transition-state theory on rev-vdW-DF2//r2SCAN+rVV10 (no better than guessing on published processes) predicts that the initial uptake of bis(tert-butylimido)bis(dimethylamido)molybdenum with no inhibitor on wurtzite CoO(0001) with 5.7 bridging OH per nm², modelling native cobalt oxide, versus amorphous SiO2 with 4.1 OH per nm² (10 Pa precursor partial pressure) (remark: this method missed its lab check on sticking probabilities; first steps on ideal surfaces, not a film's selectivity; one patch of a glass that a learned potential made; the slab has a lower form; this approach missed its lab check on selectivity; this method nearly closes the oxide's gap; uptake on SiO2 may be too high) has a log10 of the uptake rate on oxidised Co over that on SiO2 (150 °C) of 0.0, a log10 of the uptake rate on oxidised Co over that on SiO2 (250 °C) of 0.0 and a log10 of the uptake rate on oxidised Co over that on SiO2 (350 °C) of -0.8.